Simulation summary

hydroxylated α-cristobalite SiO2(101) (single silanols, 4.9 OH/nm²), Hf atom (in CH3Cl2HfO; bonded to O and 2 Cl, and to 2 O of the surface) of the adsorbed product of the step O-HfCl3* + MeOH → O-HfCl2(OMe)* + HCl (earlier: HfCl4 binds at O-H and loses Cl as HCl), adsorbate coverage of 0.61 per nm² | r2SCAN ΔSCF on r2SCAN+rVV10 geometries (remark: not checked against measurements; the product may have lower forms; less sure for a transition metal in a compound) | Hf 4f7/2 chemical shift referenced to the hafnium atom bonded to 4 Cl in the free HfCl4 molecule -1.45 eV | Hf 4f7/2 BE shift, initial-state part (reference: Hf bonded to 4 Cl in gas-phase HfCl4) -0.93 eV | screening term in ΔEB(Hf 4f7/2) relative to Hf bound to 4 Cl in HfCl4(g) -0.52 eV
gas-phase reaction CH3OH → CH2OH + H | rev-vdW-DF2//PBE0-D3(BJ) (remark: not checked against measurements) | molar reaction enthalpy at 298 K 393.5 kJ mol⁻¹
Nb4 cluster on Ru(0001), lowest-energy structure found, unreacted with the surface | DFT-PBEsol (remark: the same calculation in r2SCAN+rVV10 missed its lab check) | per-atom dissociation energy of the supported cluster into isolated adatoms -0.12 eV | energy cost of splitting off one atom as an isolated adatom -0.27 eV | formation energy per atom relative to the bulk metal 0.17 eV | fragmentation energy into adsorbed clusters of 2 and 2 atoms -0.16 eV
amorphous 1:2:1 indium-gallium-zinc oxide, In atom (neighbours O at 2.06, 2.12, 2.18, 2.31 and 2.63 Å; H at 1.76 Å; nearest metal Ga at 3.12 Å; 1.76 Å from the defect) at an O vacancy holding two H (charge +2; as one H on metal and a hydroxyl; the missing O was bonded to 2 In, 1 Ga and 1 Zn; nearest metals Zn at 2.0 Å, Ga at 2.1 Å, In at 2.5 Å, In at 2.9 Å and Ga at 3.2 Å) | LAK on r2SCAN geometries (remark: such values missed their lab check, which had only other elements; a learned potential made the glass) | ¹¹⁵In C_Q -345 MHz | quadrupolar asymmetry parameter ηQ 0.46
Si0.5Ge0.5(100)-(2×1), with one H on each dimer atom, after replacing 1.6 H per nm² by F, 1.23 nm² cell | r2SCAN+rVV10 (remark: one random arrangement of the alloy) | avg. Bader partial charge prior to modification, surface Si binding 1 added F 0.91 e | mean Bader charge of surface Si bonded to 1 added F, after modification 1.07 e | mean bond distance ⟨r⟩ before surface treatment for the surviving backbonds to Ge and Si of a surface Si atom to which the treatment attaches 1 F 2.400 Å | ⟨d⟩ after modification (intact back bonds to Ge and Si, surface Si with 1 added F) 2.400 Å
MoSi2 in I4/mmm, no. 139, C11b-type, stress-relaxed [100] tensile test, constant hydrostatic P = 4 GPa, stress and strain referenced to the unstretched crystal at P | DFT-PBEsol (remark: past the first instability in r2SCAN) | true tensile stress at 15% strain 38.4 GPa | true tensile stress at 16.2% strain 37.5 GPa | true tensile stress at 17.5% strain 35.6 GPa
bare molybdenum(110), reaction Hf(NMe2)4 → Hf(NMe2)3* + NMe2* (Hf(NMe2)4 = tetrakis(dimethylamido)hafnium) at a full inhibitor layer of ethanol (bound by EtOH → C2H5O* + ½ H2; 5.9 per nm²), supercell area of 1.54 nm² | r2SCAN+rVV10 | Bader net atomic charge of the reacting Mo at the saddle point 0.59 e | Bader net atomic charge of the reacting Hf at the saddle point 2.29 e | Bader net atomic charge of the reacting N at the saddle point -1.17 e
amorphous Ga-Zn oxide (Ga:Zn = 1:5), O atom (bonded to 4 Zn; 3.56 Å from the defect) at interstitial H (charge +1; as a hydroxyl; nearest metals Zn at 2.4 Å, Zn at 2.4 Å, Zn at 2.6 Å, Zn at 2.8 Å and Zn at 2.8 Å) | DFT-r2SCAN (remark: not checked against measurements; a learned potential made the glass; includes a lasting rearrangement of the glass; without the cell's charged background, about 0.2 eV higher per unit of positive charge; with the core hole its sign may differ) | initial-state contribution to the O 1s binding energy shift from the average over O atoms in the defect-free film 0.15 eV | O 1s binding energy shift without final-state effects, relative to the same atom in the absence of the defect 0.07 eV
gas-phase ion-pair formation e⁻ + EtCOMe → CH3CH2C(O)CH2⁺ (rearranged) + H⁻ + e⁻, parent molecule: 2-butanone | PBE0-D3(BJ)//ωB97X-D3(BJ) (remark: not checked against measurements) | thermochemical threshold at 0 K 10.10 eV
aqueous-phase hydrolysis of the Si–O linkage in Si(OSiH3)2(CH3)-OSiH3, a cluster mimicking a low-dielectric-constant organosilicate, with the assistance of H3PO4, with 3 extra explicit water molecules and 1 M etchant, via an associative route | r2SCAN-D4/SMD//B3LYP-D4 (remark: this method missed its lab check; in ωB97M-V/SMD it lies below a neighboring minimum, so is no barrier from that side) | Gibbs energy change at 25 °C on going from the separated reactants to transition state 1 (Si-O formation accompanied by 2 H transfers) 97.3 kJ mol⁻¹
Mo(NtBu)2(NMe2)2 adsorbed on Si(100)-(2×1), with one OH and one H on each dimer, and every OH on the same side of the row, 0.42 intact molecules per nm² | RPBE-D3//r2SCAN+rVV10 (remark: not checked against measurements; at best metastable, as a reacted form is lower in r2SCAN+rVV10) | E_ads (negative for stable adsorption) -0.91 eV
amorphous Si3N4 with 4.3 NH2 and 4.3 NH per nm², reaction CH3O3S* + H2 → MeSO3H + H* at a full inhibitor layer of methanesulfonic acid (bound by MeSO3H + NH2* → CH3SO3* + NH3; 3.4 per nm²), 1.16 nm² cell, gas at 10 Pa | transition-state theory on ωB97M-V//r2SCAN+rVV10 (remark: r2SCAN+rVV10 missed its lab check on layers' densities and losses; its edge-sharing tetrahedra may be unusually reactive; one patch of a glass that a learned potential made; the slab has a lower form) | Arrhenius activation energy of the reaction from the adsorbed state at 250 °C 2.28 eV | log10(k/s⁻¹) from the adsorbed state at 250 °C -12.4 | log10 of the reverse rate constant in s⁻¹ at 250 °C -0.2 | Ea,des of the gaseous product at 250 °C (Arrhenius) 0.60 eV | log10[k_des(product) (s⁻¹)] at 250 °C 10.3 | log10 of the reactive uptake coefficient at 250 °C -25.2
Mg-doped antipolar orthorhombic Pbca ZrO2 with 3.12% Mg on the cation sites and 1.56% charge-compensating O vacancies on the O sites, polar-phase (111) in-plane lattice, ε∥ = +1%, this phase in its lowest-energy epitaxial orientation, single quasirandom Zr31MgO63 supercell | HSE06 on r2SCAN+rVV10 geometries (remark: not checked against measurements) | film energy relative to the polar orthorhombic phase (Pca2_1) film 2.9 meV per formula unit
(-111)-oriented monoclinic HfO2 after surface hydroxylation (2.3 × 10¹⁴ terminal and 2.3 × 10¹⁴ bridging OH groups/cm²), O atom (in C9H21O3Ti; bonded to C and Ti, and to Hf of the surface; one of 2 alike) of the adsorbed product of the step O-H* + Ti(OiPr)4 → O-Ti(OiPr)3* + iPrOH, adsorbate coverage of 0.76 per nm² | r2SCAN+rVV10 (remark: the product may have lower forms) | d(O–C) 1.45 Å | d(O–Ti) 1.94 Å | r(O_ads–Hf_surf) 2.23 Å | perpendicular height above the outermost heavy atom of the adsorbate-free substrate 0.4 Å
the reaction AlClF* → AlF* + Cl* on Al/Ni-terminated NiAl(110) | harmonic transition-state theory on RPBE//rev-vdW-DF2 (remark: the saddle has no imaginary mode on a rigid slab) | log10 of the forward rate constant in s⁻¹ at 200 °C 5.1 | log10 of the forward rate constant in s⁻¹ at 300 °C 6.4 | log10 of the forward rate constant in s⁻¹ at 400 °C 7.4 | 300 °C reverse rate constant per site at unit coverages, log10(k/s⁻¹) 12.0
gaseous PO(OMe)⁺, doublet, cation of: methoxooxophosphorus | ωB97X-D3(BJ) | E_ZPE 1.250 eV | lowest harmonic vibrational wavenumber 70 cm-1 | ω_max (harmonic) 3245 cm-1